Simulation summary

| Compound | Space group | Case | Theory | Remark | Ballistic Landauer conductance per width [G₀/nm] | Ballistic conductance per unit cross-sectional area [×10¹⁵ S/m²] | Conductance per unit cross section relative to bulk in the ballistic limit | σ/σ$_{bulk}$ in the constant relaxation time approximation with τ = τ$_{bulk}$ |
|---|---|---|---|---|---|---|---|---|
| CuAl$_{2}$ | I4/mcm | free-standing 1.12 nm thick (101) film, 18 atomic planes, both sides ending in Al 0.34 Å above the adjacent Cu plane as cut, ordered O overlayer adsorbed on the upper side at 4.3 atoms nm⁻², current in the [1-1-1] direction at 300 K | PBEsol on rescaled r2SCAN geometries | not checked against measurements | 6.73 | 0.463 | 0.471 | 0.251 |